crystal	symmetry	case	functional	remark	result
the reaction SiF3CH3* → CH3* + SiF3* on Co/Si-terminated CoSi2(110)	-	-	RPBE//rev-vdW-DF2	not checked against measurements	surface reaction energy ΔE, each adsorbate in its own cell 0.07 eV
aqueous cleavage of the Si-O bond of Si-OH at a corner of the cube Si8O12, whose other corners bear H (a cluster model of SiO2) by HF2⁻	-	3 added explicit waters, c(etchant) = 1 mol/L, along the associative path	r2SCAN-D4/SMD//B3LYP-D4	this method missed its lab check	ΔG_RC relative to isolated reactants (T = 25 °C) 16.7 kJ/mol; Gibbs free energy change at 25 °C from the separated reactants to transition state 1 (Si-F bond-forming step) 48.6 kJ/mol; ΔG(INT1, adduct) at 25 °C relative to separated reactants 30.9 kJ/mol; Gibbs free energy of TS2 (2 H transfers) relative to the separated reactants at 25 °C 44.5 kJ/mol; ΔG(separated reactants → adduct Int2) at 25 °C 39.6 kJ/mol; G(TS3, Si-O breaking) − ΣG(isolated reactants) at 25 °C 51.9 kJ/mol
bare (111)-oriented nickel surface	-	ordered monolayer of the alkyne C10H18 (R-C≡CH → RCC* + ½ H2, R = octyl), packing density 3.85 molecules/nm², 1 per supercell	r2SCAN+rVV10 on rev-vdW-DF2 geometries	not checked against measurements	ΔE_rxn per molecule (vs uncoated surface + gas, negative if favourable) -2.56 eV; bare-substrate work function 5.03 eV
polar orthorhombic HfO₂ (space group 29) with cation-site Lu at 6.25% and compensating O vacancies on 1.56% of the O sublattice	-	biaxially strained (0%) (111) film, single Hf₃₀Lu₂O₆₃ SQS, coherent polarization reversal, O-crossing path through Pbcm (cation planes traversed)	r2SCAN+rVV10	not checked against measurements	polarisation switching barrier 169.9 meV per formula unit; energy of the polarization-reversed state with respect to the starting state, for a fixed dopant arrangement 2.5 meV per formula unit; spontaneous polarization P_s (half the switched charge along c) 67.2 μC/cm²; spontaneous polarisation normal to the film surface, P_s,⊥ 39.1 μC/cm²
Si	-	complex of a Te substitutional and a Cl interstitial, charge-state-specific ground-state geometry	DD-r2SCAN	-	minimum eigenvalue of the elastic dipole tensor P(q = +1), electron chemical potential at the VBM (positive for a defect that expands the host) 10.8 eV; P_2 (principal elastic dipole components ordered P_1 ≤ P_2 ≤ P_3, positive = expansive), q = +1, E_F = E_VBM 13.3 eV; highest elastic dipole principal value for the defect with charge +1, Fermi level at the top of the valence band (expansion positive) 34.9 eV
amorphous In-Zn-O with In:Zn = 1:2	-	Zn atom (neighbours O at 1.85, 1.89 and 1.98 Å; nearest metal Zn at 2.91 Å; 2.8 Å from the defect) at interstitial H (charge +1; as a hydroxyl; nearest metals Zn at 2.3 Å, In at 2.7 Å, Zn at 2.8 Å, In at 2.9 Å and Zn at 3.0 Å)	DFT-r2SCAN	such values missed their lab check; a learned potential made the glass; includes a lasting rearrangement of the glass	C_Q (e²qQ/h) of ⁶⁷Zn 51.7 MHz; electric-field-gradient (EFG) asymmetry η 0.47
O vacancy in the near-interface region of amorphous Al₂O₃ on a single MoS₂ layer	-	3.8 Å from interface 2 in a-Al₂O₃, coordinated by 3 Al	HSE06+D3(BJ)	one site in one model; one charge is only metastable; not converged with the cell's size; this method missed its lab check	defect level (+1/0) above the valence band edge of monolayer MoS₂ 2.45 eV; (+1/0) defect level below E_C of 1L MoS₂ -0.33 eV; (+1/0) charge transition level above the VBM of amorphous Al₂O₃ 3.41 eV; separation between the amorphous Al₂O₃ conduction-band edge and the +1/0 trap level, E_C − E_t 2.03 eV
TiSi₂(001) (Strukturbericht C54, clean surface)	-	O atom (bonded to 2 Si and Ti of the surface) of reacted Mo(CO)6 (split into C6MoO5 (on Si and Ti) and O (on Si and Ti)), adsorption density 0.64 nm⁻²	PBEsol ΔSCF on r2SCAN+rVV10 geometries	its lab check passed, but had no case like this; the thin slab distorts; the surface is metastable, as it has a lower form; other products may be lower	O 1s binding energy (referenced to the Fermi level, calibrated to one measured line) 531.55 eV
the first transition state in the aqueous cleavage of the Ge-N bond of Ge(OH)3-NHGeH3 (a cluster model of germanium oxynitride) by water	-	3 further explicit waters, in pure water, associative path; at this point: Ge-O forms and 2 H transfers	B3LYP-D4/C-PCM	-	r(Ge–N_leaving) 2.001 Å; modulus of the imaginary frequency ω_i 894 cm^-1; germanium–oxygen separation along the forming bond 2.238 Å; angle between the incoming and leaving groups at the reaction center 174 degrees
otherwise H-covered Ge(110)	-	reaction GeCl3* + H* → GeCl2* + HCl(g) (elimination from an adsorbed fragment; the group's Cl leaves with the other site's H) at two bonded surface atoms (Ge-GeCl3 and Ge-H), 1.36 nm² cell	rev-vdW-DF2//r2SCAN+rVV10	not checked against measurements	activation energy 1.46 eV; reverse barrier from the adsorbed products 0.03 eV; E_a,overall incl. desorption (largest energy increase from any state to a later one) 1.63 eV
aqueous cleavage of the Hf-O bond in Hf(OH)₃-OTi(OH)₃ (cluster model of doped or mixed HfO₂) by H₂O₂ with its O-O bond intact	-	plus 3 explicit H2O, etchant conc. 1 M, route beginning with attachment of the incoming group to the metal	r2SCAN-D4/SMD//B3LYP-D4	this method missed its lab check; the change with temperature is unreliable; the metal has fewer neighbors than in many solids, so may react far more easily than its film; the metal may hold too few waters; ωB97M-V's barriers on metals are below measured ones; forms with a further bridge, which can be much lower, were left out	log10(k_Eyring/s⁻¹) per bond at 80 °C with 1 mol/L etchant 4.7
Si–N scission of a water-solvated silicon nitride cluster (Si(NHSiH₃)₂(OH)-NHSiH₃) by H₃PO₄ in combination with the H₃O⁺ cation	-	microsolvated by 3 additional H2O, c(preassociated etchant) = 1 mol/L, associative path	LC-ωPBE-D3(BJ)/SMD//B3LYP-D4	this method missed its lab check	G(TS3, Si-N breaking) − ΣG(isolated reactants) at 25 °C 7.9 kJ/mol; ΔG(separated reactants → product complex) at 25 °C -29.9 kJ/mol
O vacancy in the near-interface region of SiO₂ on polar-face GaN	-	3.0 Å into the amorphous SiO2 from interface 1, the Ga face, (0001), of GaN against SiO2, total charge 0, reaction: Si-Si + H2O → Si-OH + H-Si	HISS	one path at one site in one model; may include a change elsewhere in the stack; not checked against measurements	forward activation energy 1.20 eV; reverse activation energy 1.89 eV; reaction energy -0.70 eV
HF-assisted hydrolysis of the Si–N bond in the silicon nitride cluster model Si(OH)₃-NH₂ in aqueous solution	-	3 extra explicit H2O, [etchant] = 1 M, associative alternative to the lowest pathway found	DLPNO-CCSD(T)/CBS//B3LYP-D4 plus ωB97M-V/SMD solvation	this method missed its lab check; ωB97M-V's Si-N barriers are far below those from measured etch rates	free energy of activation ΔG_act (25 °C, max. rise from reactants or any prior minimum) 21.1 kJ/mol
ZnO	-	complex of Zn-site Li and Zn-site Li, charge-state-specific ground-state geometry	DFT-HSE06	the pair may not be bound; not checked against measurements	relaxation volume in charge state -2 with the Fermi level at the valence band maximum -5.7 Å3; relaxation volume for q = -2, E_F at the CBM -10.9 Å3; biaxial strain coefficient of the formation energy ((001) plane, tensile strain positive) in charge state -2, Fermi energy at the valence-band maximum 66 meV/%; rate of change of the formation energy with uniaxial-stress tensile strain along [100], q = -2, Fermi energy at the valence band edge, lowest value over orientations 17 meV/%; maximum strain derivative of the defect formation energy over orientations, uniaxial tension along [100], charge state -2, Fermi level at the VBM 19 meV/%
cubic Sc2O3	Ia-3	Si on O's site, with the pure elements as reservoirs	DFT-HSE06	an unsure finite-size correction; not checked against measurements	formation energy at the VBM for charge state +6 -10.63 eV